DFT results

* CuTe₂I (No. 14): r2SCAN+rVV10 mean electron mass 1.02 m_e
* Ga₄P₃SCl (No. 31): r2SCAN+D4 density 3.76 g/cm³, energy above competing phases 4 meV/atom